Simulation summary

According to PBE, Zn3GaAlO6 [R3m] (uniaxial strain ε = +1.5% along [0001]) has a CBM effective mass of 0.23 m₀.

According to PBEsol, příbramite (copper antimony diselenide) [Pnma] (+1.5% (001) biaxial strain) has a CBM effective mass of 0.34 m₀.

According to PBEsol, K2CuAs [Cmcm] (external pressure of 1.5 GPa) has a CBM effective mass of 0.36 m₀.

According to PBEsol, ordered AlP0.75As0.25 [R3m] has a CBM effective mass of 0.32 m₀.